DFT results

| crystal | symmetry | method | remark | highest Γ-point phonon frequency [cm⁻¹] |
|---|---|---|---|---|
| ordered Mg0.4Cd0.4Hg0.2Te | Imm2, No. 44 | PET-MAD-S 1.6 (machine-learned potential) | without LO-TO splitting | 257 |
| Cu1 In3 Ir2 Mg3 | P-62m, No. 189 | PET-MAD-S 1.6 (machine-learned potential) | without LO-TO splitting | 261 |
| Co1 Ir2 Mo1 | I4/mmm, No. 139 | PBEsol | without LO-TO splitting | 234 |
| C4 Mo2 Si1 Zr1 | P3m1, No. 156 | PBEsol | without LO-TO splitting | 753 |
| ScAuGa | P63/mmc | PET-OMat-S (machine-learned potential) | without LO-TO splitting | 256 |
| Mo2 Ta1 | P4/mmm, No. 123 | SevenNet-0 (machine-learned potential) | without LO-TO splitting | 149 |
| Hf2 Rh4 Sc1 Zn1 | R-3m, No. 166 | MACE-MPA-0 (machine-learned potential) | without LO-TO splitting | 249 |
| Au1 Ni1 Pd1 Ti1 | I-4m2, No. 119 | PET-OMat-S (machine-learned potential) | without LO-TO splitting | 217 |
| Ag1 Sb4 Sn5 | I4/mmm, No. 139 | PET-MAD-S 1.6 (machine-learned potential) | without LO-TO splitting | 134 |
| Ca1 La2 P1 | R-3m, No. 166 | PBEsol | without LO-TO splitting | 277 |
| Ag3 Al2 Ga1 | Pmmn, No. 59 | PET-OMAD-S (machine-learned potential) | without LO-TO splitting | 271 |
| V2SnO6 | P-31m | SevenNet-l3i5 (machine-learned potential) | without LO-TO splitting | 668 |
| Au1 Mg1 Pt1 Sc1 | F-43m, No. 216 | MACE-MPA-0 (machine-learned potential) | without LO-TO splitting | 232 |
| Al4 Cu1 Pt1 | C2/m, No. 12 | PET-OMAD-S (machine-learned potential) | without LO-TO splitting | 312 |
| Ga3 N1 P1 Sb1 | P3m1, No. 156 | PET-MAD-S 1.6 (machine-learned potential) | without LO-TO splitting | 572 |
| Al3 Ni1 Ta2 | P63/mmc, No. 194 | PET-OMat-S (machine-learned potential) | without LO-TO splitting | 532 |
| Co1 Fe1 Sn1 Ti1 | F-43m, No. 216 | PBEsol | without LO-TO splitting | 234 |
| Cl2 Pt1 Te1 | P-1, No. 2 | rVV10 | without LO-TO splitting | 255 |
| Hf3 Mg5 | P4/mmm, No. 123 | PET-OMat-S (machine-learned potential) | without LO-TO splitting | 236 |
| SrHfP2 | R3m | PET-MAD-S 1.6 (machine-learned potential) | without LO-TO splitting | 342 |
| Sc1 Te3 Y1 | P21/m, No. 11 | PBEsol | without LO-TO splitting | 254 |
| Ir4 Ni5 | I4/mmm, No. 139 | PET-OMat-S (machine-learned potential) | without LO-TO splitting | 240 |
| BaCu2In | P63/mmc | PBEsol | without LO-TO splitting | 202 |
| Al2 Ga1 Ti3 | C2/m, No. 12 | SevenNet-0 (machine-learned potential) | without LO-TO splitting | 284 |